Calculated properties

Task: estimate the r²SCAN+rVV10 result for the etch step (*O)3SiF + HF(g) + HF(g) → (*O)2SiF2 + *OH + HF(g) (HF breaking the Si-O back bond, with a second HF as the proton's relay) on amorphous SiO2 with 1.4 free OH per nm² (at the Si that starts bonded to F at 1.58, O at 1.62, O at 1.64 and O at 1.66 Å, whose 1.66 Å bond breaks, 1.45 nm² cell) (remark: one patch of a glass that a learned potential made; one site of one small amorphous model; the surface is metastable, as it has a lower form).
Answer: bond length d_Si–F in the product for the bond formed in the reaction 1.59 Å and bond length d_O–H in the product for the bond formed in the reaction 0.96 Å

Task: estimate the ωB97M-V//ωB97X-D3(BJ) result for gaseous RhMeCl2 (name: dichloro(methyl)rhodium) (remark: not checked against measurements; a ground state's spin is unsure).
Answer: vertical IE 9.77 eV, AIE 9.52 eV, EA_vert 3.21 eV and adiabatic electron affinity 3.41 eV

Task: estimate the DFT-PBEsol result for Sn_3 cluster on graphene (lowest form found, unreacted with the surface) (remark: the same calculation in r2SCAN+rVV10 missed its lab check; the program warned about an electronic state).
Answer: binding energy per atom relative to free atoms (positive = bound) 2.10 eV

Q: What does r²SCAN+rVV10 on rescaled r²SCAN geometries give for the bound F–vacancy pair, with the vacancy on the Ta site, in TaN (space group P-62m) (the lowest of the inequivalent Ta sites) (remark: not checked against measurements)?
A: The log₁₀(N_vac/N_host) for a trapped F fraction of 0.5 at T = 100 °C is -26.7, the log₁₀(N_vac/N_host) for a trapped F fraction of 0.5 at T = 400 °C is -15.2 and the log₁₀(N_vac/N_host) for a trapped F fraction of 0.5 at T = 800 °C is -9.9.